DFT results

gas-phase complex formed between YCl₃ and CH₃CH(CH₃)OH before protolysis releases HCl and leaves Y(CH₃CH(CH₃)O)Cl₂, multiplicity: singlet
functional: ωB97X-D3(BJ)
r_Y–Cl (bond cleaved in the reaction): 2.46 Å
Mayer bond order of the Y–Cl bond broken in the reaction: 0.94
r_H–O (bond cleaved in the reaction): 0.97 Å
Mayer bond order of the H–O bond broken in the reaction: 0.94
r(Y–O) for the bond made in the reaction: 2.29 Å
bond order (Mayer) of the Y–O bond formed on going from reactants to products: 0.33